Calculated properties

The scandium-scandium pair (Sc_Hf–Sc_Hf) in hafnium zirconate (HfZrO4) in No. 7 (polar orthorhombic phase, Hf and Zr in alternate (001) planes, charge -1, spin 1/2, about C1 symmetry, nucleus: O with 1 Sc at 2.06 Å, 1 Zr at 2.11 Å and 1 Hf at 2.16 Å, 2.63 Å from the atom with the most spin) was studied in hybrid DFT (HSE06) (remark: this charge is never the stable one), where its site-projected net spin of p character (PAW sphere) equals 0.062 electrons.